Calculated properties

V2SiO5 (Fddd) (temperature: 600) was studied in r2SCAN+U, where its 4-phonon to total scattering rate ratio τ_4ph⁻¹/τ_tot⁻¹ for heat-carrying modes (phonon BTE, r2SCAN+U, 600 K) equals 13.1 % and its mean free path at which the normalized cumulative κph reaches 0.5 at 600 K in r²SCAN+U BTE calculations equals 7.6 nm.